1. melt-quenched amorphous lanthanum hafnium oxynitride (Hf/(La+Hf) = 0.38, N/(N+O) = 0.35): r2SCAN+rVV10 (remark: a learned potential made the glass; this method failed its lab check; its conductivities tend to be low) Allen–Feldman (AF) thermal conductivity at T = 300 K 0.705 W/mK, 300 K thermal diffusivity 0.343 mm²/s
2. amorphous Ge40Sb14Te46: r2SCAN+rVV10 (remark: a learned potential made the glass) mass density 5.60 g/cc
3. melt-quenched amorphous Zn0.76Hf0.24O1.24: r2SCAN+rVV10 (remark: a learned potential made the glass) cv (harmonic, 500 K) 0.454 kJ/(kg K), cv (harmonic, 600 K) 0.466 kJ/(kg K)
4. melt-quenched amorphous Zn0.43Sn0.37In0.2O1.47: r2SCAN+rVV10 (remark: a learned potential made the glass) minimum thermal conductivity κ_min at 300 K from the Cahill model 0.95 W/mK, Cahill-Pohl minimum thermal conductivity at high temperature 1.1 W/mK, P-wave velocity VP 5.21 km s⁻¹, S-wave velocity 2.56 km s⁻¹
5. melt-quenched amorphous silicon-nitrogen (42.9 at.% Si and 57.1 at.% N), holes trapped by the film itself, mean over sites: r²SCAN (remark: the same calculation in HSE06 failed its lab check in oxides; a learned potential made the glass) ε(+/2+) − Ev -0.43 eV, ε(0/+) − Ev -0.13 eV, ε(0/2+) − Ev -0.27 eV
6. melt-quenched amorphous Zr0.41Si0.33Hf0.26O2: r2SCAN+rVV10 (remark: a learned potential made the glass; this method failed its lab check; its conductivities tend to be low) Allen–Feldman (AF) thermal conductivity at T = 300 K 0.753 W/mK, 300 K thermal diffusivity 0.338 mm²/s
7. melt-quenched amorphous Ni0.53Ir0.29Si0.05N0.13: r²SCAN (remark: a learned potential made the glass) electrical resistivity at 300 K from the Kubo-Greenwood formula 127 μΩ·cm
8. melt-quenched amorphous Hf–Si–N–O (18.2 at.% Hf, 18.2 at.% Si, 18.2 at.% N and 45.5 at.% O), interstitial N, mean over sites: HSE (remark: this method missed its lab check in oxides; a learned potential made the glass) vertical trap level above the valence band edge for q = -1 → 0 0.63 eV, vertical CTL (-1 → 0) depth from the CBM 3.70 eV, vertical trap level above the valence band edge for q = -2 → -3 3.41 eV, vertical CTL (-2 → -3) depth from the CBM 0.98 eV, vertical trap level above the valence band edge for q = -3 → -2 0.92 eV, vertical CTL (-3 → -2) depth from the CBM 3.34 eV